[r²SCAN+U] O7Si2Ti2 (space group C2/m): density = 3.60 g/cm³, energy above competing phases = 3 meV/atom